Computed values

PET-MAD-S 1.6 (machine-learned potential) predicts that Ag2CuSn (Pmmn) (remark: without LO-TO splitting) has a highest-frequency Γ mode without LO–TO splitting of 169 cm-1.
DFT (PBEsol) gives Ga₅P₂As₃ (#44) (remark: without LO-TO splitting) a highest-frequency Γ mode without LO–TO splitting of 363 cm-1.
PET-OMat-S (machine-learned potential) predicts that ZrMoN₂ (#187) (remark: without LO-TO splitting) has a highest-frequency Γ mode without LO–TO splitting of 562 cm-1.
r2SCAN meta-GGA gives Na₄MgTe₂Cl₂ (#139) (remark: without LO-TO splitting) a highest-frequency Γ mode without LO–TO splitting of 299 cm-1.
DFT (PBE) gives TaNbN₂ (#38) (remark: without LO-TO splitting) a highest-frequency Γ mode without LO–TO splitting of 576 cm-1.
DFT (PBEsol) predicts that TiTaGe₂Si₂ (#5) (remark: without LO-TO splitting) has a highest-frequency Γ mode without LO–TO splitting of 376 cm-1.
DFT (PBE) gives BaCeO2F2 (R3m) (remark: without LO-TO splitting) a highest-frequency Γ mode without LO–TO splitting of 563 cm-1.
SevenNet-l3i5 (machine-learned potential) predicts that Ge3SSeTe (P3m1) (remark: doubtful: it relaxed to a cell whose proportions differ from the given one's by over 8%; without LO-TO splitting) has a highest-frequency Γ mode without LO–TO splitting of 249 cm-1.